| formula | symmetry | case | theory | remark | result | expt. |
|---|---|---|---|---|---|---|
| Cs3TeO4F | No. 215 | - | HSE | - | lattice parameter a 6.223 Å; density 4.199 g/cm3; ⟨dNN⟩ 2.387 Å | - |
| AlCuPt2 | No. 123 | - | r²SCAN | - | lattice parameter a 3.966 Å; unit cell dimension c 3.497 Å; density 14.51 g/cm3; ⟨dNN⟩ 2.644 Å; average distance from Pt to its 12 nearest neighbors 2.697 Å | - |
| ordered ZrSiTe0.5Se0.5 | No. 99 | (110) biaxial strain, ε = -2% | r²SCAN | - | lattice parameter a 3.606 Å; unit cell dimension c 9.322 Å; density 6.101 g/cm3; ⟨dNN⟩ 2.690 Å; shortest Zr nearest-neighbour distance 2.720 Å; maximum first-shell Zr–neighbour separation r_max 2.938 Å | - |
| hexagonal diamond silicon | No. 194 | (11-20) biaxial strain, ε = -1% | HSE | - | lattice parameter a 3.807 Å; unit cell dimension c 6.266 Å; density 2.355 g/cm3; ⟨dNN⟩ 2.335 Å; shortest Si nearest-neighbour distance 2.335 Å; maximum first-shell Si–neighbour separation r_max 2.351 Å | unstrained Si (Fd-3m): density = 2.33 g/cm³ (bulk); unstrained Si (Si(IV), hexagonal hP4, P63/mmc): a = 3.8, c = 6.28 Å (293 K, metastable phase) |
| GaB2P3 | P3m1 | +1.6% biaxial strain in the (0001) plane | r²SCAN | - | lattice parameter a 3.466 Å; unit cell dimension c 8.486 Å; density 3.466 g/cm3; ⟨dNN⟩ 2.029 Å; shortest Ga nearest-neighbour distance 2.232 Å; maximum first-shell Ga–neighbour separation r_max 2.335 Å | - |
| Mg2OS | Pmmn | at 2 GPa | r²SCAN | - | lattice parameter a 3.489 Å; lattice parameter b 3.970 Å; unit cell dimension c 7.804 Å; density 2.970 g/cm3; ⟨dNN⟩ 2.132 Å; shortest S nearest-neighbour distance 2.520 Å | - |
| GeClI | Pnma | - | r²SCAN+rVV10 | - | lattice parameter a 8.574 Å; lattice parameter b 4.091 Å; unit cell dimension c 10.34 Å; density 4.302 g/cm3; ⟨dNN⟩ 2.502 Å | - |
| SnYCsCl6 | No. 149 | (0001) biaxial strain, ε = -0.75% | r²SCAN | - | lattice parameter a 7.187 Å; unit cell dimension c 7.617 Å; density 2.696 g/cm3; ⟨dNN⟩ 2.765 Å; shortest Cl nearest-neighbour distance 2.648 Å; maximum first-shell Cl–neighbour separation r_max 2.837 Å | - |
| Pd4PtNiMg6 | No. 139 | under uniaxial strain of +1.6% in the [001] direction | r²SCAN | - | lattice parameter a 4.233 Å; unit cell dimension c 20.61 Å; density 7.422 g/cm3; ⟨dNN⟩ 2.715 Å; shortest Pt nearest-neighbour distance 2.694 Å; maximum first-shell Pt–neighbour separation r_max 2.993 Å | - |
| Pt2NbMg | No. 123 | - | r²SCAN | - | lattice parameter a 2.878 Å; unit cell dimension c 7.636 Å; density 13.32 g/cm3; ⟨dNN⟩ 2.777 Å | - |
| IrWNbO9 | No. 156 | - | r²SCAN | - | lattice parameter a 5.375 Å; unit cell dimension c 6.633 Å; density 6.133 g/cm3; ⟨dNN⟩ 1.863 Å | - |
| ZnK2GeCl6 | No. 146 | - | HSE | - | lattice parameter a 7.278 Å; unit cell dimension c 22.29 Å; density 2.090 g/cm3; ⟨dNN⟩ 2.460 Å; shortest Zn nearest-neighbour distance 2.192 Å; maximum first-shell Zn–neighbour separation r_max 2.192 Å | - |
| Si2CGe | No. 25 | under uniaxial strain of -1.5% in the [010] direction | GGA-PBEsol | doubtful: the k-mesh, or the interpolation on it, may be too coarse | lattice parameter a 3.414 Å; lattice parameter b 3.516 Å; unit cell dimension c 5.101 Å; shortest Ge nearest-neighbour distance 2.070 Å; maximum first-shell Ge–neighbour separation r_max 2.323 Å; mean ε_trans 0.572 % | - |
| Cs2PbSb2 | Ibam | - | r²SCAN | - | lattice parameter a 8.196 Å; lattice parameter b 15.76 Å; unit cell dimension c 7.689 Å; density 4.793 g/cm3; ⟨dNN⟩ 3.353 Å | - |
| InZnTiHf | No. 99 | (001) biaxial strain, ε = +2.4% | r²SCAN | - | lattice parameter a 3.060 Å; unit cell dimension c 7.905 Å; density 9.120 g/cm3; ⟨dNN⟩ 2.845 Å; shortest Ti nearest-neighbour distance 2.763 Å; maximum first-shell Ti–neighbour separation r_max 3.060 Å | - |
| ZnBaPH | No. 156 | - | r²SCAN | - | lattice parameter a 4.223 Å; unit cell dimension c 5.038 Å; density 5.009 g/cm3; ⟨dNN⟩ 2.107 Å | - |